{"compound": "ZrTi₂Pt₃Si₃", "space_group": "P3m1, trigonal", "method": "DFT-HSE06", "calculated bandgap [eV]": 1.8}